Simulation summary

## the gas-phase abstraction Ir(EtCp)(CO)2 + O → Ir(cyclo[C(CH2CH2)CHCHCHCH])(CO)2 + OH
ωB97M-V//ωB97X-D3(BJ) results
remark: this method missed its lab check on transition metals' reaction enthalpies
ΔH_rxn at 298 K: -6.1 kJ mol⁻¹
free enthalpy of reaction Δ_rG at 100 °C and 1 bar: -17.7 kJ mol⁻¹
free enthalpy of reaction Δ_rG at 200 °C and 1 bar: -21.3 kJ mol⁻¹
free enthalpy of reaction Δ_rG at 300 °C and 1 bar: -25.1 kJ mol⁻¹
free enthalpy of reaction Δ_rG at 400 °C and 1 bar: -28.9 kJ mol⁻¹